Computed values

When O_N in the TiN(001)/a-HfO2/TiN(001) stack (outermost electrode layer at interface 1, site coordinated by 5 Ti, 8.6×10¹³ cm⁻²) is calculated with DFT (PBEsol) (remark: one site in one model), the Q_Bader(O) is -1.33 e.
We ran DFT (PBEsol) on interstitial O in a stack of amorphous Al2O3 between W(110) electrodes (3.5 Å inside the electrode from interface 1, 8.8×10¹³ per cm²) (remark: one site in one model) and found that its Q_Bader(O) is -1.29 e.